Computed values

cobalt trifluoride (space group I4/mcm) was studied in HSE06, where its largest atomic moment equals 3.16 μB, its magnetisation equals 0.00 T and its lead of parallel spins over the best other order equals -180 meV per magnetic atom. As measured, CoF3 (rhombohedral VF3 type, R-3c) has an ordered moment of 4.4 μB (for Co, neutron diffraction). phenakite-type FLiBe was studied in HSE06, where its formation energy equals -3.25 eV/atom. As measured, it has a formation enthalpy of -2255.2 kJ/mol.